{"formula": "cubic ZrN", "sg": "Fm-3m", "case": "Li on the Zr site", "xc": "r2SCAN meta-GGA", "Bader charge of Li [e]": 0.90, "magnetic moment of Li [μB]": 0.0, "relaxation volume [Å³]": -3.4, "shortest Li-N distance [Å]": 2.31}
{"formula": "orthorhombic NiSi", "sg": "Pnma", "case": "interstitial Li", "xc": "r2SCAN meta-GGA", "Bader charge of Li [e]": 0.77, "magnetic moment of Li [μB]": 0.0, "relaxation volume [Å³]": 9.5, "shortest Li-Si distance [Å]": 2.13, "shortest Li-Ni distance [Å]": 2.16}
{"formula": "one Li atom on free-standing monolayer 1T-ZrS2 with one S vacancy in the upper face", "case": "where it lands from above", "xc": "r2SCAN+rVV10", "Bader charge of Li [e]": 0.91, "shortest Li-S distance [Å]": 2.37}
{"formula": "orthorhombic TiSi2", "sg": "Fddd", "case": "Li on the Ti site", "xc": "r2SCAN meta-GGA", "Bader charge of Li [e]": 0.85, "magnetic moment of Li [μB]": 0.0, "relaxation volume [Å³]": 1.3, "shortest Li-Si distance [Å]": 2.55, "shortest Li-Ti distance [Å]": 3.21}
{"formula": "cubic Cu", "sg": "Fm-3m", "case": "Li diffusion via vacancies, on Cu's site, paired with a vacancy of Cu", "xc": "r2SCAN meta-GGA", "Bader charge of Li (at the transition state) [e]": 0.84, "magnetic moment of Li (at the transition state) [μB]": 0.0, "relaxation volume (at the transition state) [Å³]": -0.9, "shortest Li-Cu distance (at the transition state) [Å]": 2.48}
{"formula": "cubic Ir", "sg": "Fm-3m", "case": "lithium on an iridium site at a coherent twin boundary (CTB) on (111)", "xc": "r2SCAN meta-GGA", "Bader charge of Li (on the site nearest the fault plane) [e]": 0.85, "distance from Li to its nearest atom (on the site nearest the fault plane) [Å]": 2.702, "Bader charge of Li (far from the fault) [e]": 0.85, "distance from Li to its nearest atom (far from the fault) [Å]": 2.696, "relaxation volume (far from the fault) [Å³]": -2.7}
{"formula": "cubic TiN", "sg": "Fm-3m", "case": "interstitial Li", "xc": "r2SCAN meta-GGA", "Bader charge of Li [e]": 0.79, "magnetic moment of Li [μB]": 0.0, "relaxation volume [Å³]": 8.1, "shortest Li-N distance [Å]": 1.82, "shortest Li-Ti distance [Å]": 2.09}
{"formula": "Li single atom on freestanding graphene with a one-hexagon pore whose 6 edge atoms are singly passivated by H", "case": "where it lands", "xc": "r2SCAN+rVV10", "Bader charge of Li [e]": 0.91, "shortest Li-C distance [Å]": 2.14}